{"formula": "BiIrSrBaO₆", "sg": "No. 1", "xc": "GAM", "net magnetic moment μ [Bohr magnetons per atom]": 0.20}
{"formula": "Ni₂PdCo₂ (101̄1)", "sg": "No. 166", "case": "4.4-Å-thick slab", "xc": "r²SCAN+rVV10", "net magnetic moment μ [Bohr magnetons per atom]": 1.19}
{"formula": "Al₈Rh₂Fe", "case": "(001) slab, slab thickness of about 11 Å, surface indexed in the ordered cell", "xc": "r²SCAN", "remark": "not the ground state", "net magnetic moment μ [Bohr magnetons per atom]": 0.09}
{"formula": "Pd₂PuSi₂ (100)", "sg": "No. 139", "case": "4.0-Å-thick slab", "xc": "TASK", "remark": "not the ground state", "net magnetic moment μ [Bohr magnetons per atom]": 1.13}
{"formula": "Co2Pd2Ni5", "sg": "C2/m", "case": "(100) surface, 10.2 Å film", "xc": "GGA-PBEsol", "net magnetic moment μ [Bohr magnetons per atom]": 0.88}
{"formula": "InAu₂Gd (110)", "sg": "No. 225", "case": "7.3-Å-thick slab", "xc": "r²SCAN", "net magnetic moment μ [Bohr magnetons per atom]": 1.84}
{"formula": "Cu₃ZnMnZr", "sg": "No. 160", "xc": "GGA-PBEsol", "net magnetic moment μ [Bohr magnetons per atom]": 0.56}
{"formula": "MnYCsBr₆", "sg": "No. 149", "xc": "r²SCAN+rVV10", "net magnetic moment μ [Bohr magnetons per atom]": 0.56}
{"formula": "Fe2CoPd3", "sg": "P4/mmm", "case": "(110) surface, 7.5 Å film", "xc": "HSE", "remark": "doubtful: the cells may be in different spin or electronic states, so their differences needn't come from the stated change", "net magnetic moment μ [Bohr magnetons per atom]": 1.69}
{"formula": "RuSmGe (100)", "sg": "No. 129", "case": "8.5-Å-thick slab", "xc": "GGA-PBEsol", "net magnetic moment μ [Bohr magnetons per atom]": 1.88}
{"formula": "Ni₃Rh", "sg": "No. 139", "xc": "r²SCAN", "net magnetic moment μ [Bohr magnetons per atom]": 0.81}
{"formula": "Ga₄ZnMnO₈", "sg": "No. 216", "xc": "GGA-PBEsol", "net magnetic moment μ [Bohr magnetons per atom]": 0.36}
{"formula": "SnNiMn (112̄0)", "sg": "No. 194", "case": "4.3-Å-thick slab", "xc": "HSE", "net magnetic moment μ [Bohr magnetons per atom]": 1.67}
{"formula": "MoRbCl₆", "sg": "No. 166", "xc": "GGA-PBEsol", "net magnetic moment μ [Bohr magnetons per atom]": 0.12}
{"formula": "VS2", "sg": "R3m", "xc": "GGA-PBEsol", "net magnetic moment μ [Bohr magnetons per atom]": 0.25}
{"formula": "CoIr", "sg": "No. 141", "xc": "r²SCAN", "net magnetic moment μ [Bohr magnetons per atom]": 0.84}
{"formula": "MnInI₃", "case": "(110) slab, slab thickness of about 8 Å, surface indexed in the ordered cell", "xc": "TASK", "remark": "not the ground state", "net magnetic moment μ [Bohr magnetons per atom]": 1.00}
{"formula": "Fe₃Cr₃GeAs₂ (101̄0)", "sg": "No. 189", "case": "10.2-Å-thick slab", "xc": "r²SCAN", "net magnetic moment μ [Bohr magnetons per atom]": 1.94}
{"formula": "GdPdSb2", "sg": "P4/nmm", "case": "(100) surface, 8.8 Å film", "xc": "HSE", "net magnetic moment μ [Bohr magnetons per atom]": 1.85}
{"formula": "CoFeTe₄", "sg": "No. 10", "case": "two-dimensional crystal, 2L", "xc": "rVV10", "net magnetic moment μ [Bohr magnetons per atom]": 0.25}
{"formula": "Mn₂BaPAs", "sg": "No. 107", "xc": "r²SCAN", "net magnetic moment μ [Bohr magnetons per atom]": 0.83}
{"formula": "Sr3HfFeRuO9", "sg": "P3m1", "xc": "PBEsol+U", "net magnetic moment μ [Bohr magnetons per atom]": 0.33}
{"formula": "Ni4Pd3Al", "sg": "Fmmm", "xc": "HSE", "net magnetic moment μ [Bohr magnetons per atom]": 0.41}
{"formula": "Ni3Cu", "sg": "C2/m", "case": "(010) surface, 6.2 Å film", "xc": "GGA-PBEsol", "net magnetic moment μ [Bohr magnetons per atom]": 0.46}
{"formula": "Nb2MnSi2", "sg": "P4/mbm", "xc": "BEEF-vdW", "remark": "not the ground state", "net magnetic moment μ [Bohr magnetons per atom]": 0.54}
{"formula": "Ni₂Co (001)", "sg": "No. 15", "case": "12.0-Å-thick slab", "xc": "HSE", "net magnetic moment μ [Bohr magnetons per atom]": 1.20}
{"formula": "Al₄CoRh₅ (110)", "sg": "No. 123", "case": "8.3-Å-thick slab", "xc": "r²SCAN", "net magnetic moment μ [Bohr magnetons per atom]": 0.32}
{"formula": "MnS2", "sg": "P-3m1", "case": "sheet, 2 layers", "xc": "HSE03", "net magnetic moment μ [Bohr magnetons per atom]": 1.00}
{"formula": "Mg2CeSi2", "sg": "P4/mmm", "xc": "SOGGA", "net magnetic moment μ [Bohr magnetons per atom]": 0.09}
{"formula": "Co3Pt2Al", "case": "(110) film, about 8 Å thick ({110} on the underlying tetragonal axes), with Cu for the outermost Al", "xc": "HSE", "net magnetic moment μ [Bohr magnetons per atom]": 1.14}
{"formula": "Al₄CuCoRu₂", "sg": "No. 99", "xc": "LDA+SOC", "net magnetic moment μ [Bohr magnetons per atom]": 0.00}
{"formula": "Cu₂Co₃", "sg": "No. 166", "xc": "r²SCAN+rVV10", "net magnetic moment μ [Bohr magnetons per atom]": 1.06}